DFT results

VOF2 in Imm2, orthorhombic, sheet, 1-layer-thick film | BEEF-vdW | largest single-site spin moment (m_max) 1.042 μB
MnCuCs2Cl6 (100) in I4/mmm, tetragonal, 3.6 Å thick film | PBEsol+SOC | largest single-site spin moment (m_max) 3.652 μB | largest orbital moment magnitude on any atom 0.003 μB
Mn3Cr3O8 in C2/m, monoclinic | TM (remark: not the ground state) | largest single-site spin moment (m_max) 4.378 μB
La2FeCoO6 in R-3, (11-20) surface, 5.4 Å film | DFT (r2SCAN) | largest single-site spin moment (m_max) 3.602 μB
K3MnH5 in I4/mcm | DFT (r2SCAN) (remark: not the ground state) | largest single-site spin moment (m_max) 3.660 μB
CuSO4 in P21/m | r2SCAN+D3(BJ) (remark: not the ground state) | largest single-site spin moment (m_max) 0.671 μB; vs experiment: CuSO4 (CuSO4 type, Pnma): ordered moment = 0.8 μB (for Cu, neutron diffraction)
Ni2Co (001) in I41/amd, tetragonal, 10.3 Å thick film | DFT (r2SCAN) | largest single-site spin moment (m_max) 2.156 μB
Cu2MgP2O8 in C2, monoclinic | r2SCAN+D3(BJ) | largest single-site spin moment (m_max) 0.731 μB
MnLiPO5 in P-1, triclinic | mBEEF | largest single-site spin moment (m_max) 2.633 μB
orthorhombic NiYO3, yttrium-site palladium, 1 of 8 replaced | hybrid DFT (HSE06) (remark: doubtful: the cells may differ in a second way, such as a distortion that only some of them made, so their differences needn't come from the stated change) | largest single-site spin moment (m_max) 1.576 μB
Gd2Te3 (001) in Pnma, orthorhombic, 11.6 Å thick film | hybrid DFT (HSE06) | largest single-site spin moment (m_max) 6.913 μB
InOsCa2O6 in P21/c, monoclinic | BEEF-vdW (remark: not the ground state) | largest single-site spin moment (m_max) 2.058 μB
ReSi11N16 in P1 | r2SCAN+rVV10 | largest single-site spin moment (m_max) 0.479 μB
zircon-type VHoO4 (100), 7.1 Å thick film | rev-vdW-DF2+U | largest single-site spin moment (m_max) 3.938 μB
CaB2S4 in Cc, monoclinic, neutral boron-site vacancy (3-fold site), supercell of 42 atoms | hybrid DFT (HSE06) (remark: doubtful: the result may have an error that comes from the set-up or the analysis) | largest single-site spin moment (m_max) 0.289 μB
monoclinic FeAsO4, iron-site nickel, 1 of 8 replaced | r2SCAN+rVV10 (remark: not the ground state) | largest single-site spin moment (m_max) 3.976 μB
3R-InAgO2, silver-site hafnium, 1 of 7 replaced | r2SCAN+rVV10 (remark: doubtful: differences from other cells or methods may come from unequal k-meshes, smearings or other settings) | largest single-site spin moment (m_max) 0.116 μB
trirutile-type Ta2NiO6 (100), 9.5 Å thick film | DFT (r2SCAN) | largest single-site spin moment (m_max) 1.678 μB
RuLaBa2O6 in P-1, triclinic, barium-site rubidium, 1 of 6 replaced | hybrid DFT (HSE06) (remark: not the ground state; doubtful: differences from other cells or methods may come from unequal k-meshes, smearings or other settings) | largest single-site spin moment (m_max) 1.856 μB
Ta2SrBa3O9 in P-3m1, trigonal, oxygen-site carbon (6-fold site), x_C = 3.7% | MGGAC (remark: doubtful: differences from other cells or methods may come from unequal k-meshes, smearings or other settings) | largest single-site spin moment (m_max) 0.760 μB
Ca3Sr3As4P2 in P-62m, hexagonal, phosphorus-site germanium, 1 of 6 replaced | DSH | largest single-site spin moment (m_max) 0.170 μB
Ni2SiO4 in Fd-3m, cubic, nickel-site palladium, 1 of 8 replaced | DFT (PBEsol) | largest single-site spin moment (m_max) 1.579 μB
titanite-type CaGe2O5 in C2/c, monoclinic, calcium-site rhenium, x_Re = 25% | DFT (r2SCAN) (remark: doubtful: the result may have an error that comes from the set-up or the analysis) | largest single-site spin moment (m_max) 1.800 μB
H4MnO2Cl2 in C2/m, monoclinic | DFT (LDA) (remark: not the ground state) | largest single-site spin moment (m_max) 4.788 μB